Computed values

HSE run on Cd2HgZnSe4 [Ima2] finished: volume = 27.6 Å3/atom
HSE12 run on Lu3CP [Cmcm] finished: volume = 19.4 Å3/atom
PET-OMat-S (machine-learned potential) run on rubidium tribromoplumbate [R-3c] finished: volume = 40.7 Å3/atom
PET-OMat-S (machine-learned potential) run on SiGe4 [R-3m] finished: volume = 23.1 Å3/atom